Computed values

formula & symmetry & theory & result \\
\hline
La2RhIr & P21/m & DFT-r2SCAN & mean atoms-in-molecules (AIM) charge on La 1.35 e; mean atoms-in-molecules (AIM) charge on Rh -1.16 e; mean atoms-in-molecules (AIM) charge on Ir -1.54 e \\
Sr4SnSi3 & Pmm2 & DFT-r2SCAN & interband imaginary permittivity ε″ at 0.5 eV 12; interband imaginary permittivity ε″ at 0.75 eV 11; interband imaginary permittivity ε″ at 1 eV 9.1; interband imaginary permittivity ε″ at 1.25 eV 5.3; interband imaginary permittivity ε″ at 1.5 eV 5.5; interband imaginary permittivity ε″ at 2 eV 8.9 \\